DFT results

Formula, Space group, System, Theory, Remark, Result, measured
MnCuTeO6, P4_2nm, evaluated at temperature T = 600 K, r2SCAN+U, -, κ_ph ∥ a 4.5 W/m-K; b-axis lattice thermal conductivity 4.5 W/m-K; phonon thermal conductivity parallel to c 5.3 W/m-K, -
AlIn2AsSe3, Cm, evaluated at temperature T = 600 K, r2SCAN+rVV10, -, third-order anharmonic force in classically sampled thermal configurations as a percent of the harmonic force 26; four-phonon scattering as a percentage of all scattering of heat-carrying phonons 28; coherence contribution to lattice thermal conductivity in percent 4, -
MnZnO2, I-42d, -, DFT-HSE06, -, ε_∞ 3.93; refractive index n 1.98; Δn 0.003; sub-gap reflectivity R 0.108; electronic polarisability 5.90 Å³ per formula unit, -
Rb2Pb(SeO4)2, R-3m, holes, r2SCAN + spin-orbit coupling, -, 300 K Seebeck coefficient when doped to 1e+18 carriers per cubic centimeter 722 μV K⁻¹; 300 K Seebeck coefficient when doped to 1e+19 carriers per cubic centimeter 524 μV K⁻¹; 300 K Seebeck coefficient when doped to 1e+20 carriers per cubic centimeter 326 μV K⁻¹; 300 K Seebeck coefficient when doped to 1e+21 carriers per cubic centimeter 131 μV K⁻¹, -
BaC2, C2/c, -, DFT-r2SCAN, -, E_hull 44 meV atom⁻¹; E_coh 5.85 eV atom⁻¹; mass density 3.82 g/cc, BaC2 (I4/mmm): density 3.9 g/cm³ (X-ray density)
Ta2FeF12, P-1, -, r2SCAN+U+rVV10, -, average on-site force constant of Fe 189 N/m; average on-site force constant of Ta 748 N/m; average on-site force constant of F 167 N/m, -
Li2B2Se5, C2/c, conduction-band electrons, HSE06 + spin-orbit coupling, -, 600 K Seebeck coefficient when doped to 1e+18 carriers per cubic centimeter -566 μV K⁻¹; 600 K Seebeck coefficient when doped to 1e+19 carriers per cubic centimeter -368 μV K⁻¹; 600 K Seebeck coefficient when doped to 1e+20 carriers per cubic centimeter -182 μV K⁻¹; 600 K Seebeck coefficient when doped to 1e+21 carriers per cubic centimeter -50 μV K⁻¹, -
Sr2BaO3, Immm, p-type transport, r2SCAN + spin-orbit coupling, -, 300 K Seebeck coefficient when doped to 1e+18 carriers per cubic centimeter 728 μV K⁻¹; 300 K Seebeck coefficient when doped to 1e+19 carriers per cubic centimeter 529 μV K⁻¹; 300 K Seebeck coefficient when doped to 1e+20 carriers per cubic centimeter 331 μV K⁻¹; 300 K Seebeck coefficient when doped to 1e+21 carriers per cubic centimeter 131 μV K⁻¹, -
Mn2VS6, C2/m, at 300 K, r2SCAN+rVV10, -, v_median of heat carriers along the axis of largest κ 3.2 km s⁻¹; median phonon scattering time for heat-carrying modes in the direction of best heat conduction 29 ps, -
half-Heusler NiScSb, -, -, DFT-r2SCAN, -, average on-site force constant of Sc 138 N/m; average on-site force constant of Ni 122 N/m; average on-site force constant of Sb 170 N/m, -
Y2SrF8, C2/m, p-type transport, r2SCAN + spin-orbit coupling, "The holes are so heavy that they may hop rather than move in bands, which the calculation assumes", 900 K Seebeck coefficient when doped to 1e+18 carriers per cubic centimeter 866 μV K⁻¹; 900 K Seebeck coefficient when doped to 1e+19 carriers per cubic centimeter 668 μV K⁻¹; 900 K Seebeck coefficient when doped to 1e+20 carriers per cubic centimeter 470 μV K⁻¹; 900 K Seebeck coefficient when doped to 1e+21 carriers per cubic centimeter 274 μV K⁻¹, -
NbSr2O3N, Cmcm, p-type transport, r2SCAN + spin-orbit coupling, "The undoped crystal's own electrons and holes change the coefficient by 10 μV/K or more up to 10¹⁸ per cm³ at 900 K, and the second set's often at heavier doping and lower temperature too. Those values hang on the gap, and on giving electrons and holes the same relaxation time. r2SCAN usually makes a gap too narrow. HSE06 gives these bands a gap of 1.52 eV", 300 K Seebeck coefficient when doped to 1e+18 carriers per cubic centimeter 524 μV K⁻¹; 300 K Seebeck coefficient when doped to 1e+19 carriers per cubic centimeter 326 μV K⁻¹; 300 K Seebeck coefficient when doped to 1e+20 carriers per cubic centimeter 132 μV K⁻¹; 300 K Seebeck coefficient when doped to 1e+21 carriers per cubic centimeter 20 μV K⁻¹, -
RhSn, P213, -, r2SCAN + spin-orbit coupling, "The undoped crystal's own electrons and holes change the coefficient by 10 μV/K or more up to 10²¹ per cm³ at 300 K, up to 10²¹ at 600 K and up to 10²¹ at 900 K, and the second set's often at heavier doping and lower temperature too. Those values hang on the overlap, and on giving electrons and holes the same relaxation time. HSE06 gives these bands no gap", S_undoped(300 K) with DOS scattering -10 μV K⁻¹; S_undoped(600 K) with DOS scattering -34 μV K⁻¹; S_undoped(900 K) with DOS scattering -44 μV K⁻¹, -
BiAlF6, R-3, electrons, HSE06 + spin-orbit coupling, "The electrons are so heavy that they may hop rather than move in bands, which the calculation assumes", 600 K Seebeck coefficient when doped to 1e+18 carriers per cubic centimeter -818 μV K⁻¹; 600 K Seebeck coefficient when doped to 1e+19 carriers per cubic centimeter -620 μV K⁻¹; 600 K Seebeck coefficient when doped to 1e+20 carriers per cubic centimeter -421 μV K⁻¹; 600 K Seebeck coefficient when doped to 1e+21 carriers per cubic centimeter -221 μV K⁻¹, -
GeSi2As4, I-42m, evaluated at temperature T = 600 K, DFT-r2SCAN, -, third-order anharmonic force in classically sampled thermal configurations as a percent of the harmonic force 22; four-phonon scattering as a percentage of all scattering of heat-carrying phonons 11; coherence contribution to lattice thermal conductivity in percent 2, -
VCaSi2O6, C2/c, -, r2SCAN+U, without LO-TO splitting, highest phonon wavenumber at q = 0 (without LO–TO splitting) 1054 1/cm, -